Simulation summary

We ran HSE06 on NaFrH2 in P4/nmm and found that its theoretical width of the largest electronic gap close to EF is 3.475 eV and its theoretical ε(lowest unoccupied) − ε(highest occupied) is 3.475 eV. We ran HISS on Te substituting for Br in Li4CuNBr2 in Immm (1 in 10) (remark: doubtful: the cells may be in different spin or electronic states, so their differences needn't come from the stated change) and found that its theoretical width of the largest electronic gap close to EF is 1.817 eV, its theoretical ε(lowest unoccupied) − ε(highest occupied) is 1.067 eV and its largest atomic spin magnetic moment is 0.364 μ_B. When Ga-site Zn (Zn_Ga) (next to 1 In, 2 S and 1 Se) in a sheet of Ga3In3SSe5 (site fraction 1/9) is calculated with HSE06, the theoretical width of the largest electronic gap close to EF is 1.404 eV, the theoretical ε(lowest unoccupied) − ε(highest occupied) is 0.860 eV, the M_tot per cell is 1 μ_B and the largest atomic spin magnetic moment is 0.203 μ_B. When Zn-site Cu (Cu_Zn) in Al2ZnO4 spinel (site fraction 1/8) is calculated with HSE06, the theoretical width of the largest electronic gap close to EF is 3.010 eV, the theoretical ε(lowest unoccupied) − ε(highest occupied) is 2.462 eV, the M_tot per cell is 1 μ_B and the largest atomic spin magnetic moment is 0.804 μ_B. When Zn10S2TeSe7 in C2 (middle pair) is calculated with GW (G0W0@r2SCAN), the theoretical width of the largest electronic gap close to EF is 2.443 eV and the theoretical ε(lowest unoccupied) − ε(highest occupied) is 2.443 eV. We ran mBEEF on KRb2As in P63/mmc and found that its theoretical width of the largest electronic gap close to EF is 0.519 eV and its theoretical ε(lowest unoccupied) − ε(highest occupied) is 0.519 eV. When Te-site I (I_Te) (site 2 of 2) in a sheet of ordered MoS1.4Se0.2Te0.4 (25% I doping) is calculated with GGA-PBEsol, the theoretical width of the largest electronic gap close to EF is 1.123 eV and the theoretical ε(lowest unoccupied) − ε(highest occupied) is 0.000 eV. When a neutral In-on-Ba antisite (In_Ba) (site 2 of 2) in WIn2Ba3O9 in P-3m1 (45-atom supercell) is calculated with r2SCAN+rVV10, the theoretical width of the largest electronic gap close to EF is 1.187 eV and the theoretical ε(lowest unoccupied) − ε(highest occupied) is 1.187 eV.